NbTiO4 [I-4m2], (100) surface, 3.9 Å film by revPBE -> calculated band gap 0.00 eV
ordered Na<sub>0.5</sub>Li<sub>0.5</sub>TaO<sub>3</sub> [R3, no. 146] by GGA-PBEsol (remark: doubtful) -> mean electron mass 0.84 m_e